low-density amorphous InGaZnO4 (5.24 g/cm³), O atom (bonded to 2 Ga and 1 Zn; 2.99 Å from the defect) at an O vacancy (charge 0; the missing O was bonded to 2 In and 2 Zn; nearest metals In at 1.7 Å, Zn at 1.9 Å, In at 2.1 Å, Zn at 2.1 Å and Ga at 3.4 Å) by r2SCAN meta-GGA (remark: such values missed their lab check; a learned potential made the glass) → ¹⁷O NMR quadrupolar coupling parameter C_Q 3.96 MHz, EFG asymmetry parameter η 0.73